First-principles data

At the DD-PBE0 on HSE06 geometries level, Au on Si's site next to interstitial Fe in diamond cubic Si (space group Fd-3m) (charge -1, spin 2, about Cs symmetry, nucleus: Si with 4 Si at 2.33 to 2.43 Å and 1 Fe at 2.41 Å, 2.41 Å from the atom with the most spin, mean of 2 alike) (remark: the ground state is unsure) shows a spin density integrated over the atom's Voronoi cell of 0.070 electrons.